Calculated properties

With PBE0-D3(BJ) on r²SCAN+rVV10 geometries, we obtain for the reaction Si-N + NH3 → Si-NH2 + H-N of one molecule with one Si-N bond in hydrogenated amorphous silicon nitride (SiN:H) with 20% H (modelled as Si44N62H26) (at one 1.79 Å bond picked for a low transition state and for a low product, with the attacked Si bonded to 1 H and 3 N, and the leaving N to 1 H and 2 Si at angles of 109° and 136° to the bond) (remark: barely checked against measurements; the glass is a bond-switching model; probably about 0.2 eV too low, to judge by coupled cluster on molecules) an activation barrier (from the molecule's lowest state beside the bond) of 0.64 eV.

Calculations on the etch step (*O)2SiCl2 + HCl(g) + H2O(g) → (*O)SiCl3 + *OH + H2O(g) (HCl breaking the Si-O back bond, with H2O as the proton's relay; once the site has reacted with 1 HCl) on amorphous SiO₂ surface with a coverage of 4.1 OH/nm² (Si site with initial bond lengths Si-O 1.60, 1.61 Å and Si-Cl 2.02, 2.04 Å, breaking the 1.61 Å bond, 1.45 nm² cell) with r²SCAN+rVV10 (remark: this method missed its lab check on barriers; one patch of a glass that a learned potential made; one site of one small amorphous model; the surface is metastable, as it has a lower form) yield an activation barrier (from the adsorbed state) of 0.96 eV, a transition-state energy (relative to the separated reactants) of -0.31 eV, a reverse barrier (from the adsorbed products) of 0.39 eV and an overall barrier (largest rise from any state to a later one, desorption included) of 1.13 eV.

Calculations on the reaction C-H* + SiMe3(NMe2) → C-SiMe3* + HNMe2 (ligand exchange on a hydrogen-ended surface) on diamond(111), with one H on each top C atom (lateral cell area of 0.88 nm²) with r²SCAN+rVV10 (remark: not checked against measurements; a structure isn't fully relaxed) yield an activation barrier (from the adsorbed state) of 4.03 eV, a transition-state energy (relative to the separated reactants) of 3.54 eV, a reverse barrier (from the adsorbed products) of 2.44 eV and an overall barrier (largest rise from any state to a later one, desorption included) of 4.03 eV.

With HSE06-D3(BJ)//r²SCAN+rVV10, we obtain for the reaction SiH4(g) + H* → SiH3* + H2(g) (exchange with a surface group; the molecule's Si atom gives one of its own H atoms to the leaving group, and takes the surface's) at a surface Si atom on H-terminated Si(001)-(2×1) with one subsurface C atom directly below the reaction site (lateral cell area of 2.36 nm²) (remark: not checked against measurements) an activation barrier (from the adsorbed state) of 2.40 eV, a transition-state energy (relative to the separated reactants) of 2.09 eV, a reverse barrier (from the adsorbed products) of 2.39 eV and an overall barrier (largest rise from any state to a later one, desorption included) of 2.40 eV.